Computed values

Within HSE06 on r²SCAN geometries, an O atom (bonded to 4 Ga; 3.82 Å from the defect) at an O vacancy (charge 0; the missing O was bonded to 2 Ga; nearest metals Ga at 1.3 Å, Ga at 1.6 Å, Ga at 3.0 Å, Ga at 3.5 Å and Ga at 3.7 Å) in glassy Ga2O3 (remark: such values missed their lab check; a learned potential made the glass; includes a lasting rearrangement of the glass) is found to have a quadrupole coupling C_Q of ¹⁷O of -3.48 MHz.

Within HSE06 on r²SCAN+rVV10 geometries, orthorhombic Pca2_1 Hf0.5Zr0.5O2 with La and Al on 3.12% and 3.12% of the cation sites and compensating V_O on 1.56% of the O sites (no applied stress, one quasirandom Hf15Zr15LaAlO63 supercell, single-domain homogeneous reversal, Pbcm-mediated, O crossing from one side of the cation planes to the other) is found to have a calculated band gap (at the transition state) of 5.02 eV.

Within rev-vdW-DF2, the reaction CH3C(CH2)CH2* + O* → tmm* + OH* on Mo(111) (tmm: trimethylenemethane) (remark: this method missed its lab check) is found to have an activation barrier from the separately adsorbed reactants of 0.80 eV.

Be on In's site in bixbyite In2O3 (space group Ia-3) (on the In site with 6 O neighbours at a mean 2.19 Å, net spin 2 μB at charge +1 and 1 μB at charge 0) was studied in HISS (remark: the same atoms are lower as another defect; such barriers missed their lab check, and real ones can be far lower), where its classical capture barrier from the configuration-coordinate curves (electron capture at charge +1) equals 0.14 eV and its Marcus capture barrier (electron capture at charge +1) equals 0.16 eV.

the gas-phase reaction Ti(tBu)Cl3 → TiHCl3 + Me2C=CH2 was studied in ωB97M(2)//PBE0-D3(BJ) (remark: not checked against measurements), where its reaction enthalpy at 298 K equals 138.7 kJ/mol.

A Zn atom (bonded to 4 O; 2.91 Å from the defect) at an O vacancy holding one H (charge -1; as H on metal; the missing O was bonded to 2 Ga and 2 Zn; nearest metals Ga at 1.8 Å, Zn at 2.6 Å, Zn at 2.8 Å, Zn at 3.3 Å and Zn at 3.4 Å) in amorphous gallium-zinc oxide (1:2 Ga:Zn) was studied in r2SCAN (remark: not checked against measurements; a learned potential made the glass; metals trap two of the electrons, and in HSE06 such forms are almost never as stable as charge +1; includes a lasting rearrangement of the glass; without the cell's charged background, about 0.2 eV higher per unit of positive charge; with the core hole its sign may differ), where its initial-state Zn 1s binding-energy shift (relative to its element's mean in the defect-free film) equals 0.50 eV and its initial-state Zn 1s binding-energy shift (relative to the same atom without the defect) equals 0.47 eV.

Within r2SCAN, TaN (space group P-6m2, no. 187) (WC structure, under uniaxial tensile stress along [0001]) is found to have a volume change (at 15% tensile strain) of 11.4 %.

gaseous MoF5(NCO)⁻ (doublet, anion of: pentafluoro(isocyanato)molybdenum) was studied in ωB97X-D3(BJ) (remark: a structure keeps a stray imaginary mode), where its largest F-Mo-N angle equals 180 degrees.